Compound; Symmetry; System; Functional; Remark; Result
KLaSi(CN2)4; P2_12_12, no. 18; valence-band holes; HSE06 with spin–orbit coupling; -; "Seebeck coefficient (1e+18 cm⁻³ doping, 900 K) 770 μV/K; Seebeck coefficient (1e+19 cm⁻³ doping, 900 K) 571 μV/K; Seebeck coefficient (1e+20 cm⁻³ doping, 900 K) 373 μV/K; Seebeck coefficient (1e+21 cm⁻³ doping, 900 K) 172 μV/K"
PbZrO3; Cm, no. 8; electron transport; HSE06 with spin–orbit coupling; -; "Seebeck coefficient (1e+18 cm⁻³ doping, 900 K) -526 μV/K; Seebeck coefficient (1e+19 cm⁻³ doping, 900 K) -330 μV/K; Seebeck coefficient (1e+20 cm⁻³ doping, 900 K) -152 μV/K"
KNiIO6; P312, no. 149; electron transport; HSE06 with spin–orbit coupling; -; "Seebeck coefficient (1e+18 cm⁻³ doping, 900 K) -826 μV/K; Seebeck coefficient (1e+19 cm⁻³ doping, 900 K) -627 μV/K; Seebeck coefficient (1e+20 cm⁻³ doping, 900 K) -429 μV/K; Seebeck coefficient (1e+21 cm⁻³ doping, 900 K) -229 μV/K"
Ga2SiTe; I-42d, no. 122; electron transport; r2SCAN with spin–orbit coupling; The undoped crystal's own electrons and holes change the coefficient by 10 μV/K or more up to 10¹⁸ per cm³ at 900 K, and the second set's often at heavier doping and lower temperature too. Those values hang on the gap, and on giving electrons and holes the same relaxation time. r2SCAN usually makes a gap too narrow. HSE06 gives these bands a gap of 1.28 eV; "Seebeck coefficient (1e+18 cm⁻³ doping, 900 K) -636 μV/K; Seebeck coefficient (1e+19 cm⁻³ doping, 900 K) -504 μV/K; Seebeck coefficient (1e+20 cm⁻³ doping, 900 K) -310 μV/K; Seebeck coefficient (1e+21 cm⁻³ doping, 900 K) -138 μV/K"